We ran r2SCAN on an Au_Ag center in AgSnBi [F-43m, cubic] (Au doping level: 25%) and found that its lattice constant a is 6.902 Å, its average distance from the dopant site to its 8 nearest neighbors is 2.959 Å and its atomic volume change ΔΩ/Ω0 is -0.110 %.
We ran PBEsol on a Zr_U center in UNi2Al3 [Cmmm, orthorhombic] (substituted fraction x = 1/6) and found that its lattice constant a is 5.119 Å, its b is 8.866 Å, its lattice parameter c is 3.975 Å, its average distance from the dopant site to its 18 nearest neighbors is 3.138 Å and its atomic volume change ΔΩ/Ω0 is -0.655 %.
We ran rVV10 on VMo2NbSe8 [P-6m2, hexagonal] and found that its lattice constant a is 3.408 Å and its lattice parameter c is 25.72 Å.
When an As_Ge center in Mn2Ge [P63/mmc, hexagonal] (As doping level: 25%) is calculated with PBEsol, the lattice constant a is 4.095 Å, the lattice parameter c is 4.966 Å, the average distance from the dopant site to its 11 nearest neighbors is 2.549 Å and the atomic volume change ΔΩ/Ω0 is -0.945 %.
We ran PBEsol on a N_O center (next to 2 Cu and 2 Mg) in MgCu2O4 [Imma, orthorhombic] (N doping level: 12.5%) and found that its lattice constant a is 5.833 Å, its b is 5.874 Å, its lattice parameter c is 8.231 Å, its average distance from the dopant site to its 4 nearest neighbors is 2.013 Å and its atomic volume change ΔΩ/Ω0 is 1.175 %.
When a Mn_Ti center in α-Ti2O3 (substituted fraction x = 1/16) is calculated with r2SCAN, the lattice constant a is 5.095 Å, the lattice parameter c is 13.81 Å, the average distance from the dopant site to its 6 nearest neighbors is 2.128 Å and the atomic volume change ΔΩ/Ω0 is 0.297 %.
When In2S2Te [I41md, tetragonal] is calculated with PBEsol, the lattice constant a is 7.537 Å and the lattice parameter c is 10.95 Å.
When Cr substituting for Mn in TiW2Mn [F-43m] (1 in 8) is calculated with r2SCAN, the lattice constant a is 6.149 Å, the average distance from the dopant site to its 8 nearest neighbors is 2.671 Å and the atomic volume change ΔΩ/Ω0 is 0.229 %.